DFT results

Ti2WIn (P4/mmm), neutral Ti-on-In antisite, 32-atom cell, from the pure elements by PBEsol => formation energy E$_{f}$ 1.13 eV
Al5P3Sb2 (Imm2), neutral Sb interstitial, 50-atom cell, from the pure elements by HSE06 (remark: doubtful: it includes the strain energy of another functional's geometry) => formation energy E$_{f}$ 4.14 eV
Sr$_{2}$MnGe$_{2}$O$_{7}$ melilite, neutral Ge on the Sr site (Ge$_\text{Sr}$), 48-atom cell, chemical potentials of the pure elements by HSE06 => formation energy E$_{f}$ 5.22 eV
ordered In$_{0.125}$Ga$_{0.375}$Al$_{0.5}$As (C2, no. 5), neutral Ga on the Al site (Ga$_\text{Al}$) (site 3 of 3), 32-atom cell, chemical potentials of the pure elements by HSE06 (remark: doubtful: it includes the strain energy of another functional's geometry) => formation energy E$_{f}$ 0.34 eV